Simulation summary

When C24H26Br2Si2 (P-1) is calculated with hybrid DFT (HSE06), the theoretical band gap is 2.92 eV. When C8H4O6U (C2/c) is calculated with r2SCAN+rVV10, the main component V_zz of the EFG tensor at U is 101 ×10²¹ V/m² and the EFG asymmetry parameter η at the U site is 0.31. We ran r2SCAN+rVV10 on Ca₂LaInTe₄ (P2/m, #10) and found that its C44 is 31.1 GPa, its C55 is 33.0 GPa, its C66 is 20.8 GPa, its C15 is -17.0 GPa, its C25 is 11.7 GPa and its C35 is -0.5 GPa. We ran DFT (r2SCAN) on K₃EuV₂O₈ (P2₁/m, #11) and found that its C11 is 83.0 GPa, its C12 is 17.6 GPa, its C13 is 26.1 GPa, its C22 is 89.4 GPa, its C23 is 26.9 GPa and its C33 is 116 GPa. We ran r2SCAN shifted to the HSE06 gap on CaMoO3(SeO3) (P-1) and found that its RI (long-wavelength limit) is 2.08, its electronic part of the relative permittivity (ε_el) is 4.32, its n(589 nm) is 2.15, its optical birefringence (λ → ∞) is 0.131, its double refraction for 589 nm light is 0.162 and its Abbe value is 21. When thallium tetrachloroaluminate (Pnma, #62) is calculated with r2SCAN+rVV10 shifted to the HSE06 gap, the RI (long-wavelength limit) is 1.78, the electronic part of the relative permittivity (ε_el) is 3.15, the n(589 nm) is 1.81, the optical birefringence (λ → ∞) is 0.035, the double refraction for 589 nm light is 0.038 and the Abbe value is 36. When RbCaZnCl5 (C2/c) is calculated with r2SCAN+rVV10, the mean net atomic charge of Rb from Bader analysis is 0.88 e, the mean net atomic charge of Ca from Bader analysis is 1.60 e, the mean net atomic charge of Zn from Bader analysis is 1.19 e and the mean net atomic charge of Cl from Bader analysis is -0.73 e. We ran DFT (r2SCAN) on Ta₅P₄ (I4/m, #87) and found that its shortest Ta–P bond length is 2.54 angstrom.